Relaxed structures from a DFT study of interstitial Mo in Mg3CdTe4 (P-43m)

They can include metastable forms and reference structures, such as a clean host or a free molecule. Learned potentials proposed many of the starting structures, and made any amorphous part.

A periodic cell (Cd6Mg18MoTe24, charge +1, atomic moments summing to 3.9 μB), relaxed in r2SCAN+rVV10:
49
Lattice="6.4584 -6.4584 6.4584 6.4584 -6.4584 -6.4584 6.4584 12.9167 0" pbc="T T T"
Te 8.085 -4.799 -4.796
Te 11.301 -1.625 -4.816
Te 8.112 1.62 -4.84
Te 11.276 4.803 -4.816
Mg 6.416 -3.195 -3.192
Mg 9.7 0.007 -3.226
Mg 12.911 3.207 -3.229
Mg 9.688 6.46 -3.239
Mg 9.689 -6.482 -3.147
Te 4.86 1.704 -1.709
Te 11.285 -4.811 -1.638
Te 14.535 -1.654 -1.646
Te 8.102 -1.638 -1.645
Te 11.278 1.632 -1.632
Te 17.725 1.63 -1.64
Te 8.115 4.836 -1.621
Te 14.528 4.805 -1.629
Te 11.288 8.075 -1.638
Cd 12.912 -6.446 -0.006
Mg 9.701 -3.215 -0.004
Mg 16.132 -3.219 -0.023
Mo 3.312 0.009 -0.011
Cd 6.505 0.001 -0.012
Cd 12.93 -0.003 -0.032
Cd 19.296 -0.013 0.005
Mg 9.697 3.223 -0.004
Mg 16.124 3.221 0.004
Mg 3.252 3.309 -0.005
Cd 12.899 6.437 0.003
Cd 6.456 6.465 -0.019
Mg 9.688 9.603 0.013
Te 11.289 -8.103 1.607
Te 8.096 -4.827 1.607
Te 11.281 -1.615 1.619
Te 8.09 1.633 1.627
Te 14.548 1.623 1.631
Te 11.265 4.83 1.634
Te 8.081 8.073 1.641
Te 4.852 -1.695 1.688
Mg 13.023 -3.132 3.13
Mg 9.705 -6.456 3.15
Mg 9.7 0.01 3.216
Mg 6.458 3.219 3.211
Mg 12.866 3.187 3.179
Mg 9.661 6.432 3.235
Mg 6.546 -3.309 3.305
Te 8.099 -1.612 4.817
Te 11.273 1.636 4.826
Te 14.539 4.796 4.794

A periodic cell (Cd6Mg18MoTe24, charge +3, net moment 3 μB), relaxed in HSE06:
49
Lattice="6.4584 -6.4584 6.4584 6.4584 -6.4584 -6.4584 6.4584 12.9167 0" pbc="T T T"
Te 8.354 -4.853 -4.861
Te 8.075 1.615 -4.802
Te 11.378 4.883 -4.77
Mg 6.462 -3.287 -3.28
Mg 9.736 -0.044 -3.301
Mg 6.475 3.234 -3.174
Mg 12.865 3.151 -3.196
Mg 9.746 6.493 -3.195
Mg 9.443 -6.663 -3
Mg 13.15 -3.024 -2.998
Te 11.3 -4.848 -1.888
Te 8.24 -1.801 -1.774
Te 8.134 4.813 -1.666
Te 11.347 -11.215 -1.601
Te 4.881 -4.794 -1.577
Te 11.232 1.541 -1.602
Te 14.418 4.67 -1.455
Te 14.697 -1.509 -1.447
Te 4.83 1.622 -1.382
Cd 6.671 -0.257 -0.218
Mg 3.049 3.442 -0.187
Cd 6.563 6.456 -0.066
Cd 12.919 -6.441 0.005
Mg 9.727 -3.305 0.004
Mg 9.647 3.216 -0.032
Mg 9.64 9.691 -0.018
Mg 16.228 -3.218 0.121
Cd 12.908 0.031 0.107
Mg 16.168 3.184 0.105
Cd 12.832 6.412 0.112
Te 8.107 -4.838 1.644
Te 4.772 -1.389 1.622
Mo 4.854 1.599 1.606
Te 7.835 1.629 1.619
Te 4.904 4.565 1.598
Te 11.315 -8.046 1.661
Te 11.261 -1.695 1.656
Te 14.552 1.627 1.72
Te 11.195 4.749 1.689
Te 8.099 8.079 1.66
Mg 6.432 -3.214 3.161
Mg 9.696 0.029 3.184
Mg 9.667 -6.472 3.285
Mg 12.864 3.181 3.266
Mg 9.747 6.509 3.268
Te 7.976 -1.513 4.681
Te 14.547 4.789 4.797
Te 11.237 1.58 4.885
Cd 12.948 6.41 6.385

A periodic cell (Cd6Mg18MoTe24, charge +2, net moment 4 μB), relaxed in HSE06:
49
Lattice="6.4584 -6.4584 6.4584 6.4584 -6.4584 -6.4584 6.4584 12.9167 0" pbc="T T T"
Te 8.009 -4.798 -4.83
Te 8.089 1.544 -4.799
Te 11.299 4.832 -4.778
Mg 9.744 -0.12 -3.283
Mg 6.307 -3.216 -3.25
Mg 12.879 3.159 -3.229
Mg 9.71 6.466 -3.186
Mg 9.355 -6.551 -3.105
Mg 6.51 3.158 -3.144
Te 11.29 -4.845 -1.887
Te 8.147 -1.769 -1.734
Te 11.309 1.487 -1.656
Te 11.276 -11.179 -1.644
Te 4.791 -4.785 -1.553
Te 8.174 4.745 -1.628
Te 14.704 -1.593 -1.51
Te 14.399 4.738 -1.508
Te 4.817 1.622 -1.375
Cd 6.796 -0.095 -0.066
Mg 2.954 3.349 -0.097
Cd 12.888 -6.447 -0.032
Mg 9.733 -3.278 -0.04
Cd 19.277 0.002 -0.041
Mg 9.826 3.197 -0.041
Cd 6.588 6.377 -0.017
Mg 9.617 9.752 0.003
Mg 16.209 -3.293 0.098
Cd 12.96 -0.029 0.069
Mg 16.119 3.229 0.066
Cd 12.864 6.495 0.101
Te 11.218 -7.981 1.64
Te 11.354 -1.769 1.636
Te 4.755 -1.369 1.618
Mo 4.814 1.589 1.597
Te 8.237 1.612 1.646
Te 4.902 4.546 1.601
Te 8.099 -4.76 1.654
Te 14.554 1.62 1.695
Te 11.285 4.797 1.689
Te 8.111 8.075 1.651
Mg 6.399 -3.145 3.17
Mg 9.857 -0.046 3.216
Mg 9.739 6.488 3.249
Mg 9.626 -6.414 3.314
Mg 12.903 3.19 3.28
Mg 6.776 3.293 3.335
Te 8.022 -1.516 4.698
Te 14.495 4.855 4.838
Te 11.332 1.554 4.917

A periodic cell (Cd6Mg18MoTe24, charge +1, net moment 5 μB), relaxed in HSE06:
49
Lattice="6.4584 -6.4584 6.4584 6.4584 -6.4584 -6.4584 6.4584 12.9167 0" pbc="T T T"
Te 8.073 -4.768 -4.767
Te 11.299 -1.62 -4.81
Te 8.103 1.631 -4.824
Te 11.289 4.816 -4.816
Mg 9.689 -6.454 -3.153
Mg 6.37 -3.157 -3.154
Mg 12.92 -3.222 -3.222
Mg 9.7 0.012 -3.229
Mg 12.911 3.218 -3.223
Mg 9.684 6.449 -3.234
Te 4.839 1.661 -1.659
Te 11.294 -4.812 -1.624
Te 8.103 -1.633 -1.637
Te 14.555 -1.643 -1.629
Te 11.283 1.632 -1.628
Te 17.738 1.623 -1.627
Te 8.097 4.826 -1.629
Te 14.552 4.803 -1.631
Te 11.286 8.063 -1.628
Cd 12.924 -6.438 0.001
Mg 9.696 -3.227 0.003
Mg 16.148 -3.225 0.001
Mo 3.159 -0.008 -0.009
Cd 6.53 0.006 0.007
Cd 12.918 -0.009 -0.019
Cd 19.335 -0.017 0.004
Mg 9.684 3.219 -0.01
Mg 16.139 3.218 0.007
Mg 3.238 3.307 0.013
Cd 12.924 6.425 -0.003
Cd 6.47 6.455 0.001
Mg 9.677 9.604 0.006
Te 11.284 -8.086 1.611
Te 8.079 -4.822 1.611
Te 11.272 -1.622 1.629
Te 8.096 1.643 1.648
Te 14.553 1.615 1.627
Te 11.265 4.827 1.623
Te 4.839 -1.662 1.659
Te 8.084 8.078 1.655
Mg 12.82 3.134 3.146
Mg 9.678 -6.457 3.159
Mg 12.974 -3.162 3.162
Mg 9.687 0 3.232
Mg 9.681 6.442 3.238
Mg 6.512 -3.293 3.291
Te 8.084 -1.622 4.826
Te 11.271 1.615 4.844
Te 14.529 4.754 4.76

A periodic cell (Cd6Mg18MoTe24, net moment 4 μB), relaxed in HSE06:
49
Lattice="6.4584 -6.4584 6.4584 6.4584 -6.4584 -6.4584 6.4584 12.9167 0" pbc="T T T"
Cd 12.917 6.396 -6.428
Te 11.332 -1.538 -4.816
Te 8.081 1.626 -4.779
Te 11.185 4.816 -4.808
Te 8.355 -4.58 -4.581
Mg 12.878 3.267 -3.263
Mg 6.377 -3.221 -3.204
Mg 12.883 -3.206 -3.233
Mg 9.69 0.008 -3.196
Mg 9.636 6.455 -3.218
Mg 9.749 -6.451 -3.118
Te 1.909 -1.899 -1.904
Te 11.348 -4.815 -1.57
Te 8.069 -1.639 -1.636
Te 14.532 -1.641 -1.642
Te 4.793 1.611 -1.606
Te 17.703 1.591 -1.623
Te 11.286 1.652 -1.628
Te 8.045 4.824 -1.627
Te 14.57 4.783 -1.646
Te 11.339 7.988 -1.629
Cd 13.005 -6.471 -0.016
Mg 9.669 -3.236 -0.01
Mg 16.093 -3.231 0.02
Mo 2.712 -0.052 0.03
Cd 6.513 0.009 0.012
Cd 12.918 -0.001 -0.016
Mg 9.673 3.241 -0.02
Mg 16.133 3.183 0.001
Mg 3.289 3.347 0.018
Cd 12.971 6.386 0.012
Cd 6.487 6.528 -0.008
Mg 9.775 9.592 -0.013
Te 11.338 -8.112 1.544
Te 8.087 -4.83 1.632
Te 4.831 -1.62 1.636
Te 11.259 -1.627 1.613
Te 14.507 1.628 1.64
Te 8.084 1.671 1.642
Te 11.243 4.841 1.625
Te 8.097 8.137 1.636
Mg 9.757 -6.475 3.112
Mg 12.887 -3.207 3.21
Mg 9.686 0.019 3.203
Mg 12.822 3.21 3.202
Mg 9.649 6.47 3.23
Mg 6.444 -3.305 3.285
Te 8.117 -1.649 4.777
Te 11.239 1.642 4.841

A periodic cell (Cd6Mg18MoTe24, charge -1, net moment 5 μB), relaxed in HSE06 with forces of up to 0.18 eV/Å left:
49
Lattice="6.4584 -6.4584 6.4584 6.4584 -6.4584 -6.4584 6.4584 12.9167 0" pbc="T T T"
Cd 11.643 1.278 -5.481
Te 8.153 -4.919 -4.813
Te 8.066 1.608 -4.84
Te 11.26 4.833 -4.833
Te 11.232 -1.997 -4.709
Mg 9.906 0.062 -3.347
Mg 12.863 3.059 -3.322
Mg 9.736 -6.562 -3.229
Mg 6.578 -3.25 -3.243
Mg 6.498 3.225 -3.205
Mg 9.698 6.449 -3.19
Mg 12.951 -3.389 -3.123
Te 4.928 -4.841 -1.687
Te 8.209 -1.604 -1.713
Te 4.866 1.55 -1.696
Te 14.539 4.726 -1.699
Te 8.144 11.227 -1.651
Te 11.298 -4.973 -1.565
Te 14.503 -1.599 -1.642
Te 8.056 4.871 -1.625
Te 11.306 1.624 -1.51
Cd 6.535 -6.494 -0.06
Mg 9.712 -3.255 -0.052
Mg 3.383 -3.236 -0.056
Mg 16.093 -3.208 -0.059
Cd 6.551 -0.029 -0.065
Mg 3.256 3.081 -0.058
Mg 16.167 3.188 -0.051
Cd 12.963 -6.576 0.041
Mg 9.667 3.29 -0.034
Cd 6.526 12.828 0.033
Cd 12.924 -0.019 0.087
Mo 7.239 5.68 1.01
Te 11.309 -8.198 1.64
Te 8.146 -4.863 1.603
Te 11.283 -1.707 1.637
Te 4.936 -1.643 1.609
Te 8.094 1.63 1.586
Te 14.612 1.627 1.634
Te 11.319 4.874 1.581
Te 8.43 8.169 1.738
Mg 12.94 3.258 3.138
Mg 9.723 -6.523 3.188
Mg 6.521 -3.273 3.21
Mg 9.678 -0.02 3.154
Mg 9.812 6.426 3.322
Te 11.171 1.764 4.572
Te 8.157 -1.686 4.815
Te 4.952 -4.851 4.877

A periodic cell (Cd6Mg18MoTe24, charge -2, net moment 2 μB), relaxed in HSE06:
49
Lattice="6.4584 -6.4584 6.4584 6.4584 -6.4584 -6.4584 6.4584 12.9167 0" pbc="T T T"
Te 8.098 1.683 -4.761
Te 11.389 4.984 -4.833
Te 8.222 -5.107 -4.728
Te 11.266 -1.599 -4.711
Mg 6.513 -3.437 -3.422
Mg 12.83 3.275 -3.265
Mg 9.685 0.059 -3.162
Mg 6.401 3.257 -3.18
Mg 9.736 6.348 -3.161
Mg 9.686 -6.466 -2.852
Te 8.146 -1.811 -1.798
Te 4.815 -4.792 -1.599
Te 14.566 -1.682 -1.551
Te 11.365 -4.739 -1.489
Te 11.264 1.675 -1.549
Te 14.465 4.728 -1.485
Te 8.089 4.811 -1.545
Cd 5.469 -1.183 -1.379
Te 5.176 1.888 -1.173
Te 7.742 11.019 -1.171
Mo 3.229 -0.001 -0.425
Cd 12.998 -6.45 0.029
Cd 12.916 -0.003 0.012
Cd 12.834 6.445 0.029
Mg 3.256 -3.195 0.147
Mg 9.675 -3.189 0.063
Mg 3.19 3.172 0.14
Mg 16.155 3.177 0.066
Cd 6.456 6.452 0.084
Mg 16.26 -3.139 0.16
Mg 9.568 3.131 0.16
Te 11.307 -8.1 1.613
Te 8.062 -4.821 1.616
Te 7.983 1.47 1.63
Te 11.247 -1.574 1.695
Te 4.684 -1.365 1.72
Te 14.582 1.568 1.701
Te 11.273 4.772 1.695
Te 8.096 8.044 1.754
Mg 6.407 -3.017 3.031
Mg 6.538 3.179 3.192
Mg 9.64 0.105 3.297
Mg 12.968 3.199 3.28
Mg 9.688 6.394 3.3
Mg 9.687 -6.461 3.373
Te 4.769 -4.64 4.649
Te 8.099 -1.67 4.856
Te 11.285 1.641 4.915
Cd 7.438 -5.289 5.084

A periodic cell (Cd6Mg18MoTe24, charge +4, net moment 2 μB), relaxed in HSE06:
49
Lattice="6.4584 -6.4584 6.4584 6.4584 -6.4584 -6.4584 6.4584 12.9167 0" pbc="T T T"
Te 8.165 -4.742 -4.775
Te 11.209 -1.709 -4.774
Te 11.269 4.819 -4.752
Mg 9.669 -6.709 -3.231
Mg 6.174 -3.266 -3.229
Mo 9.689 -3.228 -3.246
Mg 9.705 0.256 -3.229
Mg 12.915 3.231 -3.213
Mg 9.642 6.453 -3.227
Te 11.23 -4.748 -1.744
Te 8.146 -1.707 -1.747
Te 4.848 1.589 -1.719
Te 11.274 -11.227 -1.621
Te 14.608 -1.577 -1.591
Te 11.327 1.655 -1.595
Te 8.105 4.767 -1.626
Te 14.511 4.804 -1.597
Te 11.23 8.032 -1.59
Te 8.124 11.24 -1.624
Mg 3.231 3.232 -0.268
Cd 6.802 6.789 -0.31
Mg 16.175 -3.182 0.02
Cd 12.959 0.029 0.008
Mg 16.061 3.171 0.004
Mg 9.775 3.288 0.003
Cd 12.882 6.425 0.011
Mg 9.661 9.639 0.017
Mg 9.688 -3.226 0.208
Cd 13.198 -6.766 0.312
Cd 6.18 0.306 0.312
Te 11.178 -8.085 1.603
Te 8.061 -4.858 1.623
Te 14.516 -4.748 1.612
Te 4.855 -1.71 1.612
Te 11.315 -1.596 1.623
Te 8.198 1.63 1.603
Te 14.532 1.623 1.673
Te 11.3 4.837 1.674
Te 8.107 8.102 1.708
Mg 9.609 -6.468 3.227
Mg 6.476 -3.287 3.226
Mg 12.895 -3.17 3.227
Mg 9.765 0.011 3.227
Mg 12.912 3.226 3.218
Mg 6.741 3.267 3.228
Mg 9.734 6.468 3.233
Te 8.069 -1.589 4.737
Te 11.252 1.669 4.842
Cd 12.581 6.122 6.144

A periodic cell (Cd6Mg18MoTe24, charge +6), relaxed in HSE06:
49
Lattice="6.4584 -6.4584 6.4584 6.4584 -6.4584 -6.4584 6.4584 12.9167 0" pbc="T T T"
Te 8.212 -4.711 -4.745
Te 11.16 -1.747 -4.747
Te 11.254 4.816 -4.734
Mg 9.656 -6.87 -3.262
Mg 6.026 -3.295 -3.258
Mo 9.685 -3.229 -3.275
Mg 9.731 0.425 -3.274
Mg 12.916 3.231 -3.239
Mg 9.626 6.439 -3.223
Te 11.159 -4.687 -1.817
Te 8.215 -1.754 -1.831
Te 4.874 1.558 -1.75
Te 11.283 -11.223 -1.596
Te 14.611 -1.546 -1.564
Te 11.358 1.663 -1.568
Te 8.1 4.761 -1.607
Te 14.479 4.796 -1.572
Te 11.223 8.005 -1.562
Te 8.125 11.246 -1.597
Mg 3.23 3.224 -0.413
Cd 6.876 6.852 -0.349
Mg 16.186 -3.174 0.022
Cd 12.996 0.065 0.039
Mg 16.045 3.145 0.003
Mg 9.789 3.315 0.002
Cd 12.842 6.389 0.037
Mg 9.646 9.633 0.023
Mg 9.682 -3.22 0.332
Cd 13.258 -6.838 0.362
Cd 6.126 0.372 0.368
Te 11.155 -8.061 1.573
Te 8.04 -4.891 1.614
Te 14.466 -4.724 1.576
Te 4.903 -1.734 1.582
Te 11.335 -1.564 1.618
Te 8.223 1.607 1.578
Te 14.538 1.642 1.71
Te 11.292 4.822 1.71
Te 8.12 8.103 1.726
Mg 9.58 -6.484 3.239
Mg 6.475 -3.323 3.236
Mg 12.895 -3.14 3.238
Mg 9.794 0.028 3.243
Mg 12.91 3.227 3.249
Mg 6.888 3.294 3.201
Mg 9.75 6.484 3.24
Te 8.046 -1.566 4.705
Te 11.253 1.662 4.874
Cd 12.512 6.056 6.109

A periodic cell (Cd6Mg18MoTe24, charge -3, net moment 1 μB), relaxed in HSE06:
49
Lattice="6.4584 -6.4584 6.4584 6.4584 -6.4584 -6.4584 6.4584 12.9167 0" pbc="T T T"
Te 11.221 -1.671 -4.783
Te 8.117 1.689 -4.784
Te 11.366 4.961 -4.82
Te 8.172 -5.148 -4.637
Mg 6.507 -3.419 -3.379
Mg 12.856 3.264 -3.283
Mg 9.689 0.019 -3.207
Mg 9.743 6.36 -3.15
Mg 9.684 -6.465 -2.805
Te 8.143 -1.779 -1.768
Te 4.792 -4.786 -1.583
Te 14.57 -1.667 -1.588
Te 11.261 1.657 -1.587
Te 8.084 4.836 -1.551
Te 11.381 -4.726 -1.466
Te 14.449 4.714 -1.461
Cd 5.452 -1.169 -1.31
Te 5.318 1.849 -1.207
Te 7.596 11.055 -1.195
Mo 3.225 -0.002 -0.348
Cd 13.007 -6.469 0.034
Mg 3.268 -2.967 0.024
Cd 12.918 -0.001 -0.012
Mg 3.181 2.946 0.017
Cd 12.824 6.461 0.035
Mg 9.663 -3.19 0.061
Mg 16.268 -3.144 0.121
Mg 9.561 3.132 0.122
Mg 16.169 3.182 0.068
Cd 6.458 6.452 0.124
Te 11.299 -8.09 1.631
Te 8.071 -4.825 1.627
Te 8.006 1.49 1.643
Te 11.249 -1.564 1.677
Te 14.583 1.558 1.684
Te 11.255 4.762 1.673
Te 8.146 8.116 1.683
Te 4.73 -1.322 1.811
Mg 6.412 -3.033 3.071
Mg 6.513 3.189 3.175
Mg 12.867 -3.191 3.265
Mg 9.634 0.089 3.307
Mg 12.963 3.188 3.269
Mg 9.685 6.432 3.256
Mg 9.686 -6.452 3.447
Te 4.768 -4.668 4.677
Te 8.123 -1.679 4.872
Te 11.29 1.613 4.907
Cd 7.447 -5.303 5.157

A periodic cell (Cd6Mg18MoTe24, charge +5, net moment 1 μB), relaxed in HSE06:
49
Lattice="6.4584 -6.4584 6.4584 6.4584 -6.4584 -6.4584 6.4584 12.9167 0" pbc="T T T"
Te 8.18 -4.716 -4.75
Te 11.196 -1.737 -4.753
Te 11.265 4.824 -4.744
Mo 9.691 -3.227 -3.26
Mg 9.663 -6.778 -3.234
Mg 6.1 -3.271 -3.238
Mg 9.716 0.327 -3.237
Mg 12.917 3.232 -3.234
Mg 9.635 6.453 -3.226
Te 11.21 -4.706 -1.779
Te 8.17 -1.746 -1.785
Te 4.859 1.58 -1.73
Te 11.274 -11.223 -1.612
Te 14.62 -1.574 -1.577
Te 11.352 1.652 -1.587
Te 8.108 4.763 -1.619
Te 14.488 4.807 -1.587
Te 11.219 8.028 -1.575
Te 8.124 11.242 -1.619
Mg 3.23 3.231 -0.332
Cd 6.841 6.826 -0.343
Mg 16.19 -3.182 0.025
Cd 12.987 0.036 0.019
Mg 16.051 3.162 0.001
Mg 9.786 3.296 -0.002
Cd 12.854 6.416 0.022
Mg 9.645 9.638 0.021
Cd 13.222 -6.807 0.346
Mg 9.687 -3.226 0.271
Cd 6.152 0.347 0.346
Te 11.155 -8.072 1.591
Te 8.042 -4.864 1.619
Te 14.5 -4.747 1.6
Te 4.868 -1.711 1.602
Te 11.333 -1.589 1.619
Te 8.221 1.615 1.588
Te 14.534 1.632 1.685
Te 11.295 4.83 1.686
Te 8.111 8.097 1.716
Mg 9.59 -6.466 3.232
Mg 6.469 -3.298 3.232
Mg 12.901 -3.16 3.233
Mg 9.781 0.009 3.232
Mg 12.91 3.226 3.225
Mg 6.818 3.271 3.216
Mg 9.741 6.47 3.236
Te 8.055 -1.579 4.728
Te 11.251 1.664 4.849
Cd 12.544 6.085 6.113

A periodic cell (Cd6Mg18MoTe24, charge +2, net moment 2 μB), relaxed in HSE06:
49
Lattice="6.4584 -6.4584 6.4584 6.4584 -6.4584 -6.4584 6.4584 12.9167 0" pbc="T T T"
Te 8.275 -4.863 -4.822
Te 8.08 1.61 -4.817
Te 11.367 4.874 -4.782
Mg 6.462 -3.272 -3.273
Mg 9.729 -0.046 -3.294
Mg 6.472 3.226 -3.194
Mg 12.874 3.162 -3.198
Mg 9.739 6.484 -3.195
Mg 9.46 -6.621 -3.034
Mg 13.117 -3.041 -3.028
Te 11.311 -4.857 -1.868
Te 8.215 -1.772 -1.74
Te 8.127 4.806 -1.659
Te 4.86 -4.787 -1.581
Te 11.231 1.561 -1.604
Te 14.683 -1.525 -1.466
Te 4.845 1.609 -1.476
Te 14.438 4.692 -1.473
Cd 6.625 -0.202 -0.205
Mg 3.149 3.326 -0.097
Cd 12.922 -6.445 -0.036
Mg 9.741 -3.318 -0.021
Mg 3.208 -3.188 0.01
Mg 9.615 3.188 -0.001
Cd 6.534 6.435 -0.045
Mg 16.225 -3.231 0.103
Cd 12.9 0.025 0.092
Mg 16.175 3.188 0.089
Cd 12.836 6.425 0.096
Te 11.314 -8.048 1.648
Te 8.097 -4.827 1.636
Te 11.255 -1.687 1.647
Te 4.789 -1.405 1.646
Mo 4.839 1.611 1.599
Te 7.856 1.614 1.647
Te 4.915 4.629 1.634
Te 8.097 8.087 1.646
Te 14.553 1.627 1.707
Te 11.199 4.756 1.675
Mg 6.446 -3.185 3.18
Mg 9.664 0.008 3.2
Mg 9.671 -6.463 3.265
Mg 12.87 3.191 3.262
Mg 9.734 6.506 3.258
Te 4.883 -4.767 4.843
Te 8.051 -1.592 4.763
Te 14.549 4.8 4.8
Te 11.247 1.579 4.867
Cd 6.504 -6.479 6.405

A periodic cell (Cd6Mg18MoTe24, charge -1, net moment 1 μB), relaxed in HSE06:
49
Lattice="6.4584 -6.4584 6.4584 6.4584 -6.4584 -6.4584 6.4584 12.9167 0" pbc="T T T"
Te 11.432 4.993 -4.867
Te 8.289 -5.018 -4.759
Te 8.114 1.663 -4.761
Te 11.312 -1.566 -4.672
Mg 6.491 -3.434 -3.4
Mg 12.806 3.287 -3.241
Mg 9.752 6.328 -3.187
Mg 9.687 0.066 -3.133
Mg 9.686 -6.461 -2.866
Te 8.162 -1.845 -1.787
Te 4.839 -4.829 -1.603
Te 11.357 -4.753 -1.492
Te 14.573 -1.693 -1.534
Te 11.26 1.682 -1.532
Te 14.476 4.744 -1.493
Te 8.094 4.802 -1.549
Te 4.956 1.929 -1.367
Te 7.947 10.988 -1.351
Cd 5.563 -1.106 -1.265
Mo 3.235 0.006 -0.41
Cd 12.918 -0.005 0.004
Cd 12.969 -6.446 0.056
Mg 9.692 -3.217 0.098
Mg 16.139 3.203 0.095
Cd 12.867 6.441 0.053
Cd 6.454 6.454 0.054
Mg 16.27 -3.137 0.169
Mg 9.564 3.129 0.171
Mg 3.215 3.357 0.164
Mg 9.68 9.545 0.163
Te 7.937 1.46 1.589
Te 11.3 -8.094 1.66
Te 8.071 -4.833 1.666
Te 11.242 -1.557 1.693
Te 4.611 -1.453 1.69
Te 14.588 1.551 1.695
Te 11.261 4.79 1.694
Te 8.052 8.011 1.794
Mg 6.421 -3.025 3.049
Mg 12.918 -3.156 3.214
Mg 6.562 3.165 3.215
Mg 12.92 3.161 3.215
Mg 9.62 0.127 3.269
Mg 9.687 6.383 3.325
Mg 9.679 -6.478 3.373
Te 4.756 -4.613 4.658
Te 8.07 -1.633 4.848
Te 11.282 1.651 4.905
Cd 7.35 -5.361 5.201

A periodic cell (Cd6Mg18MoTe24, charge -1, net moment 3 μB), relaxed in HSE06:
49
Lattice="6.4584 -6.4584 6.4584 6.4584 -6.4584 -6.4584 6.4584 12.9167 0" pbc="T T T"
Te 11.473 5.007 -4.936
Te 8.133 1.673 -4.763
Te 8.24 -4.917 -4.661
Te 11.335 -1.607 -4.727
Mg 12.812 3.31 -3.257
Mg 6.47 -3.333 -3.246
Mg 9.73 0.055 -3.174
Mg 6.547 3.351 -3.228
Mg 9.803 6.36 -3.241
Mg 9.685 -6.461 -2.91
Te 11.155 -11.138 -1.731
Te 8.218 -1.769 -1.712
Te 4.746 1.931 -1.676
Te 8.166 10.98 -1.674
Te 14.561 -1.699 -1.563
Te 11.272 1.691 -1.562
Te 8.162 4.845 -1.561
Te 11.294 8.072 -1.572
Te 11.346 -4.761 -1.508
Te 14.486 4.752 -1.507
Cd 5.698 -0.903 -1.042
Mo 3.223 -0.002 -0.252
Cd 12.916 -0.005 -0.017
Cd 6.456 6.45 0.017
Cd 12.962 -6.428 0.058
Mg 9.708 -3.24 0.131
Mg 16.124 3.228 0.129
Cd 12.869 6.418 0.059
Mg 9.7 9.596 0.147
Mg 16.262 -3.129 0.155
Mg 9.568 3.12 0.155
Mg 3.205 3.303 0.151
Te 7.897 1.445 1.525
Te 11.332 -8.084 1.678
Te 8.04 -4.843 1.68
Te 11.274 -1.563 1.696
Te 14.556 1.556 1.697
Te 11.237 4.778 1.695
Te 8.03 8.053 1.732
Te 4.661 -1.554 1.79
Mg 6.449 -3.119 3.199
Mg 9.57 0.092 3.217
Mg 6.559 3.143 3.202
Mg 12.824 3.1 3.23
Mg 9.688 -6.465 3.298
Mg 9.642 6.398 3.283
Te 8.079 -1.621 4.885
Te 11.212 1.604 4.899
Cd 7.213 -5.553 5.408

A periodic cell (Cd6Mg18MoTe24, charge -1, net moment 3 μB), relaxed in HSE06:
49
Lattice="6.4584 -6.4584 6.4584 6.4584 -6.4584 -6.4584 6.4584 12.9167 0" pbc="T T T"
Cd 12.978 6.333 -6.354
Te 8.21 -4.944 -4.825
Te 8.213 1.634 -4.847
Te 11.261 4.697 -4.829
Te 11.216 -2.075 -4.672
Mg 10.309 0.279 -3.448
Mg 12.699 2.719 -3.351
Mg 9.732 -6.651 -3.22
Mg 6.652 -3.238 -3.25
Mg 6.633 3.257 -3.176
Mg 9.68 6.324 -3.171
Mg 12.918 -3.499 -3.119
Te 4.946 -4.877 -1.765
Te 8.335 -1.542 -1.823
Te 14.473 4.615 -1.77
Te 1.691 -1.66 -1.67
Te 14.349 -1.483 -1.71
Te 4.933 1.543 -1.747
Te 11.285 -5.042 -1.523
Te 7.852 5.09 -1.502
Te 11.026 1.89 -1.299
Mg 3.391 -3.254 -0.156
Cd 6.58 -6.52 -0.139
Mg 9.712 -3.226 -0.097
Mg 16.027 -3.117 -0.107
Cd 6.592 -0.125 -0.147
Mg 3.286 3.052 -0.123
Mg 16.147 3.202 -0.062
Cd 13.024 -6.554 0.102
Cd 12.742 0.157 0.054
Cd 5.806 7.142 0.054
Mg 9.371 3.56 0.215
Te 11.336 -8.209 1.637
Te 8.146 -4.856 1.558
Te 4.939 -1.689 1.557
Te 11.346 -1.74 1.62
Te 8.051 1.535 1.618
Te 14.634 1.567 1.621
Te 11.385 4.905 1.607
Te 8.522 8.235 1.793
Mo 6.759 6.194 2.343
Mg 9.743 -6.499 3.143
Mg 9.667 -0.13 3.114
Mg 13.023 3.26 3.096
Mg 6.494 -3.322 3.197
Mg 9.87 6.426 3.31
Te 10.989 1.928 4.428
Te 8.139 -1.719 4.818
Te 4.962 -4.879 4.935

A periodic cell (Cd6Mg18MoTe24, charge +4, net moment 2 μB), relaxed in DD-RSH-CAM:
49
Lattice="6.4584 -6.4584 6.4584 6.4584 -6.4584 -6.4584 6.4584 12.9167 0" pbc="T T T"
Te 8.169 -4.739 -4.772
Te 11.205 -1.712 -4.771
Te 11.266 4.814 -4.749
Mg 9.67 -6.718 -3.231
Mg 6.165 -3.267 -3.227
Mo 9.689 -3.228 -3.246
Mg 9.705 0.266 -3.227
Mg 12.916 3.232 -3.214
Mg 9.642 6.451 -3.229
Te 11.226 -4.745 -1.747
Te 8.15 -1.711 -1.749
Te 4.846 1.591 -1.726
Te 11.269 -11.224 -1.625
Te 14.614 -1.58 -1.594
Te 11.324 1.662 -1.596
Te 8.109 4.763 -1.63
Te 14.514 4.797 -1.599
Te 11.222 8.033 -1.592
Te 8.128 11.236 -1.628
Mg 3.231 3.231 -0.278
Cd 6.799 6.786 -0.308
Mg 16.175 -3.184 0.021
Cd 12.96 0.03 0.01
Mg 16.062 3.17 0.005
Mg 9.773 3.289 0.004
Cd 12.881 6.424 0.012
Mg 9.66 9.64 0.018
Mg 9.688 -3.227 0.218
Cd 13.192 -6.76 0.304
Cd 6.187 0.3 0.304
Te 11.174 -8.088 1.605
Te 8.063 -4.856 1.631
Te 14.518 -4.744 1.614
Te 4.854 -1.714 1.613
Te 11.313 -1.598 1.63
Te 8.202 1.633 1.605
Te 14.537 1.628 1.678
Te 11.294 4.833 1.679
Te 8.11 8.107 1.711
Mg 9.61 -6.471 3.227
Mg 6.474 -3.287 3.227
Mg 12.898 -3.171 3.227
Mg 9.765 0.014 3.228
Mg 12.912 3.227 3.216
Mg 6.75 3.268 3.229
Mg 9.733 6.47 3.232
Te 8.071 -1.591 4.731
Te 11.249 1.674 4.838
Cd 12.584 6.124 6.147
